Simulation summary

Si (Fd-3m) doped with 0.781 at.% substitutional Be (3.9×10²⁰ cm⁻³), periodic neutral impurities, r2SCAN lattice of the undoped host, spin-orbit coupling neglected
functional: r2SCAN
remark: not checked against measurements
spectral weight of the unfolded band at the Fermi surface: 62 %
contribution of beryllium orbitals to the band on the Fermi surface (FS): 6.7 %
host band weight on the substitution site before doping (at the Fermi surface): 0.8 %

BAs (F-43m) at 6.25% Zn occupancy of the B site (2.3×10²¹ Zn atoms per cm³), periodic neutral impurities, r2SCAN lattice of the undoped host, spin-orbit coupling neglected
functional: r2SCAN
remark: not checked against measurements
spectral weight of the unfolded band at the Fermi surface: 64 %
contribution of zinc orbitals to the band on the Fermi surface (FS): 9.4 %
host band weight on the substitution site before doping (at the Fermi surface): 2.8 %